Relaxed structures from a DFT study of an ordered monolayer of the silanetriol C18H40O3Si (O-H* + R-Si(OH)3 → O-Si(OH)2R* + H2O, R = octadecyl) on Si(111), with one OH on each top Si atom

They can include metastable forms, forms that only their symmetry keeps from distorting, and reference structures, such as a clean host or a free molecule. Many lattices were held, and may come from another functional. Learned potentials proposed many of the starting structures, and made any amorphous part.

A slab (36 C, 86 H, 9 O and 32 Si atoms), relaxed in rev-vdW-DF2 with the first 15 atoms held:
163
Lattice="-7.6874 6.6574 0 -5.7655 -3.3287 0 0 0 54" pbc="T T F"
H -3.844 -2.219 1
H -9.609 1.11 1
H -5.766 1.11 1
H -1.922 1.11 1
H -7.688 4.439 1
Si -3.844 -2.219 2.495
Si -9.609 1.11 2.495
Si -5.766 1.11 2.495
Si -1.922 1.11 2.495
Si -7.687 4.438 2.495
Si -7.687 0 3.28
Si -3.844 0 3.28
Si 0 0 3.28
Si -9.609 3.329 3.28
Si -5.766 3.329 3.28
Si -5.771 -3.317 5.63
Si -3.861 0.01 5.625
Si -9.595 3.315 5.631
Si -5.759 3.299 5.636
Si -7.692 0.005 5.659
Si -1.942 -1.11 6.362
Si -11.533 2.198 6.355
Si -5.765 -1.098 6.455
Si -7.676 2.223 6.491
Si -3.834 2.208 6.476
Si -1.98 -1.086 8.692
Si -11.534 2.184 8.68
Si -5.739 -1.081 8.831
Si -3.815 2.218 8.86
Si -7.678 2.251 8.889
Si -11.52 4.358 9.505
Si -7.748 4.535 9.49
Si -9.623 1.13 9.574
Si -1.859 1.089 9.585
Si -5.741 1.134 9.685
O -11.496 4.011 11.127
O -1.611 0.916 11.249
O -9.634 1.194 11.239
O -7.907 4.785 11.177
O -5.658 1.085 11.377
H -8.139 5.711 11.422
H -2.369 0.442 11.741
H -10.454 0.822 11.72
H -4.378 0.192 12.023
H -6.765 4.087 12.021
H -8.453 1.448 12.305
O -5.975 3.554 12.346
O -3.588 -0.319 12.355
H -6.139 -2.082 12.565
Si -3.875 -1.946 12.626
Si -6.215 1.951 12.73
O -7.77 1.613 13.016
H -9.487 3.59 13.039
O -5.394 -2.159 13.213
H -3.183 1.96 13.544
C -10.235 4.032 13.722
H -1.63 -0.681 14.144
C -5.221 1.589 14.245
H -10.643 3.177 14.294
H -3.956 3.365 14.277
H -7.57 4.207 14.325
H -5.131 0.498 14.385
C -3.85 2.269 14.37
C -9.527 5.025 14.667
H -6.903 -1.223 15.042
H -5.874 1.935 15.071
C -8.207 4.458 15.193
H -2.506 -1.37 15.51
H -13.058 3.047 15.598
H -5.483 4.624 15.575
H -7.57 0.272 15.71
C -3.184 1.935 15.704
H -8.396 3.497 15.711
H -3.146 0.836 15.822
C -7.543 -0.826 15.852
C -7.429 5.402 16.108
H -4.858 -1.165 16.533
H -3.827 2.305 16.529
C -6.064 4.83 16.496
H -9.077 1.613 16.856
H -10.868 3.394 16.924
H -6.204 3.846 16.988
H -8.016 5.613 17.024
H -5.41 0.399 17.143
C -6.912 -1.16 17.203
C -5.465 -0.69 17.331
H -6.952 -2.253 17.363
C -11.011 2.409 17.413
C -9.648 1.823 17.782
H -2.785 -1.036 18.035
H -7.518 -0.712 18.015
H -6.888 1.93 18.138
H -8.676 3.71 18.201
H -9.793 0.841 18.275
H -11.584 2.613 18.338
H -3.33 0.543 18.608
C -4.845 -0.999 18.692
C -8.821 2.729 18.694
C -3.394 -0.541 18.818
H -4.907 -2.086 18.887
C -7.459 2.142 19.064
H -4.698 2.25 19.423
H -5.451 -0.515 19.485
H -6.485 4.029 19.478
H -8.412 5.801 19.536
H -7.604 1.162 19.558
H -9.392 2.939 19.62
C -6.632 3.05 19.973
H -1.274 0.717 20.121
C -2.785 -0.83 20.189
C -1.335 -0.369 20.321
C -5.271 2.462 20.347
H -10.535 4.743 20.399
H -8.275 -0.742 20.697
H -10.071 1.024 20.771
H -5.418 1.482 20.841
H -7.205 3.263 20.897
H -3.399 -0.336 20.968
H -12.117 2.652 21.03
C -4.447 3.369 21.26
H -4.986 -2.444 21.64
C -8.849 -0.545 21.625
C -8.412 5.99 21.689
C -12.728 3.124 21.824
H -8.472 4.903 21.888
H -6.092 -0.441 22
H -7.875 1.337 22.072
H -3.225 1.795 22.104
H -5.018 3.571 22.187
H -1.337 -0.185 22.477
H -10.052 2.86 22.536
C -8.027 0.35 22.552
C -6.671 -0.247 22.924
C -12.116 2.807 23.186
H -10.645 4.391 23.187
H -3.926 -0.157 23.277
C -10.677 3.296 23.34
H -6.824 -1.237 23.397
H -5.7 1.632 23.398
H -6.39 5.043 23.361
H -8.606 0.55 23.475
C -5.847 0.636 23.862
H -12.742 3.259 23.982
H -8.011 3.164 24.053
C -4.486 0.034 24.212
H -4.639 -0.958 24.68
H -3.467 1.906 24.689
C -10.066 2.955 24.698
H -6.419 0.816 24.793
H -10.055 1.855 24.827
H -8.677 4.608 24.825
C -8.654 3.502 24.89
C -3.649 0.915 25.14
H -2.669 0.46 25.357
H -10.72 3.345 25.503
H -5.944 3.358 25.593
H -4.164 1.08 26.101
C -8.016 3.083 26.215
H -7.972 1.979 26.259
C -6.617 3.665 26.411
H -6.644 4.766 26.418
H -8.671 3.394 27.049
H -6.164 3.333 27.359
